Simulation summary

[r2SCAN + SOC] AgCuZnSnTe4 (I-4) (remark: The undoped crystal's own electrons and holes change the coefficient by 10 μV/K or more up to 10²⁰ per cm³ at 300 K, up to 10²⁰ at 600 K and up to 10²⁰ at 900 K, and the second set's often at heavier doping and lower temperature too. Those values, of which some even have their sign reversed, hang on the overlap, and on giving electrons and holes the same relaxation time. r2SCAN can close a real gap. HSE06 gives these bands a gap of 0.24 eV): Seebeck coefficient S_a of the undoped material at 300 K = -24 μV/K, Seebeck coefficient S_a of the undoped material at 600 K = -39 μV/K, Seebeck coefficient S_a of the undoped material at 900 K = -41 μV/K, thermopower S (undoped, c direction, 300 K) = 1 μV/K, thermopower S (undoped, c direction, 600 K) = 11 μV/K, thermopower S (undoped, c direction, 900 K) = 36 μV/K
[HSE06 + SOC] chalcopyrite AgInS2 (I-42d): thermopower S (undoped, T = 900 K) = -591 μV/K